Crystal, System, Functional, Remark, Result
"bare cubic TaN(100), distorted", "butylphosphonic acid adsorbed, cell footprint 1.54 nm²", r2SCAN+rVV10, a structure isn't fully relaxed; the adsorbed molecule has all but reacted; the ideal slab's distortion is peculiar to this cell, shortest distance from the molecule's P to the surface's N 1.68 Å; shortest distance from the molecule's O to the surface's Ta 2.16 Å; elongation of the molecule's most stretched P-O bond on adsorption 18 %; net Bader charge of the adsorbed molecule -0.05 e
"amorphous Si2N2O with surface coverages of 1.7 nm⁻² for NH2, 3.4 nm⁻² for OH and 3.4 nm⁻² for NH", "PH3 adsorbed, cell footprint 1.18 nm²", r2SCAN+rVV10, one patch of a glass that a learned potential made; the slab has a lower form, shortest distance from the molecule's P to the surface's N 3.31 Å; net Bader charge of the adsorbed molecule 0.02 e
"amorphous Si3N4 film surface with NH2 and NH site densities of 4.3 and 4.3 nm⁻², respectively", "PCl3 adsorbed, cell footprint 1.16 nm²", r2SCAN+rVV10, one patch of a glass that a learned potential made; the adsorbed molecule has a nearly broken bond; the slab has a lower form, shortest distance from the molecule's P to the surface's N 1.80 Å; shortest distance from the molecule's P to the surface's H 2.26 Å; shortest distance from the molecule's Cl to the surface's H 2.19 Å; elongation of the molecule's most stretched P-Cl bond on adsorption 23 %; net Bader charge of the adsorbed molecule -0.17 e